DFT results

r2SCAN gives O_i at the (211) twin in C11b WSi2 (0.85 nm² per solute atom) (remark: not checked against measurements) an E_seg,min (bulk interstitial reference in WSi2, negative = bound) of -2.28 eV.